First-principles data

- Sc4Ru7SiAs5 (space group I4mm): r2SCAN ΔH_f -0.87 eV/atom
- monoclinic CsMoP2S7 (space group C2): r2SCAN ΔH_f -0.65 eV/atom
- monoclinic HO4V2 (space group Pm): r2SCAN ΔH_f -2.31 eV/atom
- elpasolite F6NaRb2Sc: r2SCAN ΔH_f -3.59 eV/atom
- PdTe6Cl2 (space group P21/c): r2SCAN+rVV10 ΔH_f -0.27 eV/atom
- hexagonal Ba3Se5Zr (space group P63/mcm): r2SCAN+rVV10 ΔH_f -2.06 eV/atom
- trigonal Hg3Lu2Y (space group P-3m1): r2SCAN ΔH_f -0.54 eV/atom
- Cr2TiO6 (space group P42/mnm): r2SCAN+U ΔH_f -2.43 eV/atom
- rhombohedral KO2Pb (space group R-3m): r2SCAN+rVV10 ΔH_f -1.29 eV/atom
- monoclinic Cr2H5P4Rb9 (space group C2/m): r2SCAN+rVV10 ΔH_f -0.36 eV/atom
- trigonal GaGe2Sr (space group P-3m1): r2SCAN ΔH_f -0.46 eV/atom
- monoclinic FeNaNiO3 (space group P21/m): r2SCAN ΔH_f -1.55 eV/atom
- orthorhombic Ta2N (ditantalum nitride) (space group Pnnm): PBE ΔH_f -0.88 eV/atom; vs measured: Ta2N (hexagonal L'3, P63/mmc): formation enthalpy -64.7 kcal/mol (298 K)
- RbYO2 (space group R-3m): HSE06 ΔH_f -2.77 eV/atom
- Cs3Fe2I2Cl7 (space group C2/m): r2SCAN+U+rVV10 ΔH_f -1.48 eV/atom
- tetragonal Ga2IrMg (space group P42/mnm): PBE ΔH_f -0.43 eV/atom
- rhombohedral As2GdY2 (space group R-3m): r2SCAN ΔH_f -1.36 eV/atom
- orthorhombic Mg3Ni2Y2 (space group Cmmm): r2SCAN ΔH_f -0.25 eV/atom
- orthorhombic Na2Se3 (sodium triselenide) (space group Cmc21): r2SCAN+rVV10 ΔH_f -0.78 eV/atom
- YbAcBe2Si2 (space group P63/mmc): r2SCAN ΔH_f -0.49 eV/atom
- tetragonal SnY (space group I41/amd): r2SCAN ΔH_f -0.84 eV/atom
- orthorhombic CaKSb (space group Pnma): r2SCANh ΔH_f -1.02 eV/atom
- vanadium dioxide(M1) (space group P21/c): r2SCANh ΔH_f -2.70 eV/atom; vs measured: formation enthalpy -718 kJ/mol (distorted TiO2 type)
- Tl5Mo6Te8 (space group Pm), no spin: r2SCAN ΔH_f -0.33 eV/atom